crystal  symmetry  functional  remark  energy of mixing ΔE_mix (reference states: ZrAsSe and ZrBiSe, both in space group Immm) [meV atom⁻¹]
Zr2BiAsSe2  Cm  OFR2  doubtful: it includes the strain energy of another functional's geometry  -15.99